Computed values

GW (G0W0 from HSE06) run on La3NdHf4O14 (lanthanum neodymium hafnium oxide) (space group R-3m, no. 166), start: HSE06 (remark: 4f levels left out) finished: theoretical band gap = 6.74 eV
r2SCAN run on Mg2CdTeSe2 (space group Cmc2_1, no. 36) finished: formation energy = -1.13 eV per atom
PBEsol run on MgV47N24 (magnesium vanadium nitride) (space group Cm, no. 8) finished: formation energy = -1.10 eV per atom
r2SCAN run on Zr5Sb3 (space group P63/mcm), (10-12) surface finished: work function = 3.85 eV
r2SCAN run on Zr5N6 (space group C2/m), interstitial H finished: binding energy of one added H atom = -0.33 eV, volume that one added H atom takes up = 1.2 Å³, change of the cell's net moment with one H atom added = 0.00 μB
r2SCAN run on DyFe5B2 (space group Immm), (001) surface, slab: large finished: adsorption energy of F by r2SCAN = -3.049 eV
PBEsol run on Hf3Ni3Sb4 (hafnium nickel antimonide) (space group I-43d, no. 220) finished: shear modulus = 75 GPa, Young's modulus = 191 GPa
r2SCAN run on BaZn2O3 (barium zinc oxide) (space group Cmc2_1, no. 36) finished: density = 5.85 g/cm³, energy above competing phases = 8 meV/atom, cohesive energy = 4.27 eV/atom
HSE06 run on K2ThTe3 (potassium thorium telluride) (space group C2/m, no. 12) finished: theoretical band gap = 2.65 eV
r2SCAN run on Ni2Si (nickel silicide) (space group P-62m, no. 189) finished: root-mean-square Fermi velocity = 4.68 10⁵ m/s, plasma frequency along a = 3.57 eV, plasma frequency along b = 3.57 eV, plasma frequency along c = 4.80 eV
r2SCAN run on Fe-Ni compound Fe5Ni2 (space group I4/mmm, no. 139), (001) slab finished: surface energy = 2.51 J/m²
r2SCAN run on K3SiO3(NH2) (space group P-1, no. 2) finished: volume = 14.1 Å³ per atom